DFT results

We ran PBEsol on a neutral v$_{\mathrm{O}}$ center (site 1 of 4) in ZnSnGe$_2$O$_7$ (C2) (33-atom cell, from the pure elements) and found that its E$_f$ is 2.9 eV.
We ran r²SCAN on a neutral v$_{\mathrm{Li}}$ center in LiTiNO (Pmmn) (32-atom cell, from the pure elements) and found that its E$_f$ is 4.0 eV.
We ran MACE-MPA-0 (machine-learned potential) on a neutral v$_{\mathrm{In}}$ center (site 1 of 2) in ordered Sc$_{0.5}$In$_{0.5}$N (Pmmm) (24-atom cell, from the pure elements) and found that its E$_f$ is 2.2 eV.
We ran PBEsol on a neutral v$_{\mathrm{P}}$ center in LaIrSiP (P4/nmm) (32-atom cell, from the pure elements) and found that its E$_f$ is 1.7 eV.
We ran HSE06 on a neutral In vacancy in Sc4Ru3In (P4/mmm) (32-atom cell, from the pure elements) (remark: doubtful: it includes the strain energy of another functional's geometry) and found that its E$_f$ is 1.6 eV.
We ran LDA on a neutral Cr-on-Nb antisite in Nb2Cr3Si (P63/mmc) (36-atom cell, from the pure elements) (remark: doubtful: it includes the strain energy of another functional's geometry) and found that its E$_f$ is 1.7 eV.
We ran HSE06 on a neutral v$_{\mathrm{S}}$ center (5-fold site) in LiSbS$_2$ (R-3) (48-atom cell, from the pure elements) (remark: doubtful: it includes the strain energy of another functional's geometry) and found that its E$_f$ is 1.6 eV.
When a neutral v$_{\mathrm{Mg}}$ center (site 3 of 3) in SrCa$_2$Mg$_9$ (R-3m) (48-atom cell, from the pure elements) is calculated with SG4 (remark: doubtful: it includes the strain energy of another functional's geometry), the E$_f$ is 1.0 eV.
We ran PET-OMat-S (machine-learned potential) on a neutral Rb$_{\mathrm{i}}$ center in RbAuC$_2$ (P4/mmm) (32-atom cell, from the pure elements) and found that its E$_f$ is -0.7 eV.
We ran BEEF-vdW on a neutral v$_{\mathrm{C}}$ center in Zr$_5$C$_2$N$_3$ (I4/mmm) (50-atom cell, from the pure elements) (remark: doubtful: it includes the strain energy of another functional's geometry) and found that its E$_f$ is 1.3 eV.
We ran r²SCAN on a neutral v$_{\mathrm{Rb}}$ center (6-fold site) in Rb$_3$NaRu$_2$O$_8$ (P-3m1) (42-atom cell, from the pure elements) and found that its E$_f$ is 3.8 eV.
When a neutral Al$_{\mathrm{i}}$ center in TiAgAl$_3$ (R3m) (35-atom cell, from the pure elements) is calculated with r²SCAN, the E$_f$ is 2.6 eV.
We ran r²SCAN on a neutral Y$_{\mathrm{Al}}$ center in Y$_3$PdNiCuAl$_3$ (P3) (27-atom cell, from the pure elements) and found that its E$_f$ is 1.5 eV.
When a neutral C$_{\mathrm{i}}$ center in Pt$_6$ZnSb (P4/mmm) (32-atom cell, from the pure elements) is calculated with PET-OMAD-S (machine-learned potential), the E$_f$ is 2.4 eV.
When a neutral v$_{\mathrm{S}}$ center (site 2 of 8) in Zr$_2$WMoS$_8$ (Pm) (24-atom cell, from the pure elements) is calculated with r2SCAN+D3(BJ), the E$_f$ is 2.7 eV.
When a neutral v$_{\mathrm{Zn}}$ center (next to 12 Zn) in HfAgZn$_{14}$ (Amm2) (32-atom cell, from the pure elements) is calculated with SevenNet-0 (machine-learned potential), the E$_f$ is 0.4 eV.